{"compound": "S in the Mo Σ17 (530)[001] symmetric tilt GB (bcc)", "system": "areal solute density 1/0.87 nm⁻²", "method": "DFT-PBEsol", "remark": "the same calculation in r2SCAN missed its lab check", "segregation energy from a substitutional site in bulk Mo (negative if bound) (most stable site) [eV]": -2.20}